Calculated properties

Formula, Symmetry, Case, Method, Result
MgCdTe₂, Pmc2₁, "(110)-oriented surface, MgCdTe₂-terminated, with MgCdTe₂ beneath", r2SCAN+rVV10, Δz of surface Te (positive away from the slab center) 0.23 Å; Δz of surface Mg (positive away from the slab center) -0.66 Å; Δz of surface Cd (positive away from the slab center) -0.70 Å
YNiGa2, Cmcm, "(001) surface, ending in Ga over YNi", r2SCAN, Δz of surface Ga (positive away from the slab center) -0.15 Å
NaCrF₆, Pnma, "(001)-oriented surface, F-terminated, with 2 F and Cr beneath", r2SCAN+U, Δz of surface F (positive away from the slab center) -0.03 Å
NaCl-type MnN, -, "(210)-oriented surface, terminated by half a layer of MnN, with MnN beneath", r2SCAN, Δz of surface Mn (positive away from the slab center) -0.07 Å; Δz of surface N (positive away from the slab center) -0.15 Å
Ba₃Bi₂Te₂S₄, R3̄m, "(0001)-oriented surface, Te-terminated, with Bi beneath", r2SCAN+rVV10, Δz of surface Te (positive away from the slab center) 0.00 Å
SO₃, P2₁/c, "(100)-oriented surface, terminated by half a layer of O, with half a layer of S, half a layer of O, half a layer of S, half a layer of O and 2 O beneath", r2SCAN+rVV10, Δz of surface O (positive away from the slab center) -0.01 Å
Li2Nb4O11, C2/m, "(010) surface, ending in Li2Nb4O11 over Li2Nb4O11", r2SCAN+rVV10, Δz of surface Li (positive away from the slab center) -0.95 Å; Δz of surface Nb (positive away from the slab center) 0.00 Å
Te, R-3, "(11-20) surface, ending in Te over Te and Te", r2SCAN+rVV10, Δz of surface Te (positive away from the slab center) -0.07 Å
BaPdSi, P2₁3, "(100)-oriented surface, Si-terminated, with Ba beneath", r2SCAN, Δz of surface Si (positive away from the slab center) -0.12 Å
luzonite-type In₃GaAs₄, P4̄3m, "(100)-oriented surface, terminated by half a layer of In, with 2 As beneath", r2SCAN+rVV10, Δz of surface In (positive away from the slab center) -1.19 Å
BaInP, Pnma, "(001)-oriented surface, In-terminated, with Ba beneath", r2SCAN+rVV10, Δz of surface In (positive away from the slab center) 0.18 Å
Sr(N₃)₂, Fddd, "(011)-oriented surface, N-terminated, with N, N and Sr beneath", r2SCAN, Δz of surface N (positive away from the slab center) -0.11 Å
Hf₂ZrN, Cmmm, "(100)-oriented surface, Hf₂ZrN-terminated, with Hf₂ZrN beneath", r2SCAN, Δz of surface Zr (positive away from the slab center) -0.16 Å; Δz of surface Hf (positive away from the slab center) 0.01 Å; Δz of surface N (positive away from the slab center) 0.15 Å
AgCuTiTe3, C2/m, "(20-1) surface, ending in Te over Te and TiTe", r2SCAN+rVV10, Δz of surface Te (positive away from the slab center) 0.02 Å
CrBr₂, C2/m, "(201̄)-oriented surface, Br-terminated, with Cr beneath", r2SCAN+U+rVV10, Δz of surface Br (positive away from the slab center) 0.10 Å
Ba2GeTe2Se2, P21/m, "(10-4) surface, ending in Ba0.5Te0.5 (out of Ba2GeTe2Se2) over half a plane of Ba2GeTe2Se2, Ba1.5GeTe1.5Se2 (out of Ba2GeTe2Se2) and Ba2GeTe2Se2", r2SCAN+rVV10, Δz of surface Te (positive away from the slab center) 0.06 Å; Δz of surface Ba (positive away from the slab center) -0.32 Å
CeNbO₄, C2/c, "(111̄)-oriented surface, O-terminated, with Ce beneath", r2SCAN+U, Δz of surface O (positive away from the slab center) 0.06 Å
BeP₂, C2/c, "(110)-oriented surface, terminated by 2 P, with BeP beneath", r2SCAN, Δz of surface P (positive away from the slab center) 0.15 Å
BaGeS₃, P2₁/c, "(101̄)-oriented surface, BaS-terminated, with S beneath", r2SCAN+rVV10, Δz of surface Ba (positive away from the slab center) -0.47 Å; Δz of surface S (positive away from the slab center) -0.05 Å
Cu₂HgSnSe₄, Pmn2₁, "(010)-oriented surface, terminated by 2 Se, with 2 Cu beneath", r2SCAN+rVV10, Δz of surface Se (positive away from the slab center) 0.06 Å
ScTe, P6₃/mmc, "(101̄1)-oriented surface, terminated by half a layer of Te, with Te and Sc beneath", r2SCAN, Δz of surface Te (positive away from the slab center) 0.08 Å
Fe₂B₂O₅, P1̄, "(101̄)-oriented surface, O-terminated, with Fe, B and O beneath", r2SCAN+U, Δz of surface O (positive away from the slab center) -0.26 Å
6H-BaFeO₃, P6₃/mmc, "(0001)-oriented surface, terminated by half a layer of Fe, with 3 O beneath", r2SCAN, Δz of surface Fe (positive away from the slab center) -0.42 Å
Y₅Al₂Sb, I4/mcm, "(001)-oriented surface, terminated by half a layer of Sb, with 2 Y beneath", r2SCAN, Δz of surface Sb (positive away from the slab center) -0.27 Å
Ba₂Bi₂O₂S₃, C2/m, "(201̄)-oriented surface, S-terminated, with Bi beneath", r2SCAN+rVV10, Δz of surface S (positive away from the slab center) -0.17 Å
Ba(BF₄)₂, C2/m, "(001)-oriented surface, terminated by 2 F, with B beneath", r2SCAN, Δz of surface F (positive away from the slab center) -0.27 Å
Zr₆FeSb₂, P6̄2m, "(101̄0)-oriented surface, Zr-terminated, with Sb beneath", r2SCAN, Δz of surface Zr (positive away from the slab center) -0.35 Å
Ba₃TaAs₃O, Pnma, "(011)-oriented surface, BaAs-terminated, with BaAs and TaO beneath", r2SCAN+rVV10, Δz of surface Ba (positive away from the slab center) -0.28 Å; Δz of surface As (positive away from the slab center) 0.02 Å
LaMnTeO₆, C2/c, "(001)-oriented surface, terminated by half a layer of La, with O beneath", r2SCAN+U, Δz of surface La (positive away from the slab center) -0.52 Å
Y₃SbTe₂, Immm, "(001)-oriented surface, Te-terminated, with Y beneath", r2SCAN+rVV10, Δz of surface Te (positive away from the slab center) 0.14 Å
CaP₂O₆, P2₁/c, "(001)-oriented surface, O-terminated, with PO₂ and O beneath", r2SCAN, Δz of surface O (positive away from the slab center) -0.01 Å
ScIr₃B₂, P6/mmm, "(101̄0)-oriented surface, terminated by half a layer of ScIr, with B beneath", r2SCAN, Δz of surface Sc (positive away from the slab center) -0.41 Å; Δz of surface Ir (positive away from the slab center) 0.01 Å